With a mean-field microkinetic model on RPBE//rev-vdW-DF2 (worse than guessing on published processes), we obtain for thermal ALD of Mo on Mo(321) from MoCl5, then SiH4 (doses: 10 Pa for 2 s then 100 Pa for 10 s, with 5 s purges) (remark: this model missed its lab check; every site acts as a step edge in the model; some by-products' volatility is assumed; self-limited growth) a net Mo loading per cycle at T = 200 °C of 3.3 atoms/nm² and a net Mo loading per cycle at T = 300 °C of 3.9 atoms/nm².

Calculations on the Mo(N(CH$_{3}$)$_{2}$)4/purge/SiH$_{2}$I$_{2}$/purge thermal ALD process for Mo$_{3}$Si on Mo$_{3}$Si(110) (Si termination) (doses: 10 Pa for 2 s then 100 Pa for 10 s, with 5 s purges) with a mean-field microkinetic model on r²SCAN+rVV10//rev-vdW-DF2 (worse than guessing on published processes) (remark: this model missed its lab check; growth from the precursor alone may be false; the model has no sink for the precursor's carbon, so any that stays limits growth; some by-products' volatility is assumed; saturation is unsure, as dense layers rebuild the surface; no growth of Mo3Si, with solid C favoured; that may be false, as this functional puts deposition too far uphill; not yet steady) yield a net Mo loading per cycle at T = 100 °C of 0.065 atoms/nm² and a net Si loading per cycle at T = 100 °C of 0.13 atoms/nm².